First-principles data

Task: estimate the r2SCAN result for an O dangling bond (backed by one Si) with added F near the interface of SiO2 on Si(001) (model 2) (3.8 Å into the amorphous SiO2 from interface 2) (remark: one site in one model; its depth differs with its charge; the site was built around H, so may be tight; a lower structure may be missing; the passivant doesn't stay bonded at the defect; the defect moves or rebonds away from this site; not checked against measurements).
Answer: E_b,F (positive if bound) w.r.t. interstitial F 5.4 Å into amorphous SiO₂ at E_F = E_V(Si) -0.01 eV, binding energy of F referenced to interstitial F (5.4 Å into the amorphous SiO₂), Fermi energy at mid-gap of Si, positive = bound -0.39 eV and F binding energy, E_F at the bottom of the Si conduction band, reference interstitial F 5.4 Å into amorphous SiO₂, positive when bound -0.77 eV